## Ti2HfCN2 (space group Imm2), Pb_Ti (site 2 of 2), on 1 of 10 sublattice sites
GGA-PBEsol results
substitution energy E_sub: 8.25 eV

## ZnSiO3 (space group C2/m), (100) surface, 17.8 Å film
HSE06@PBE results
ionization energy: 7.75 eV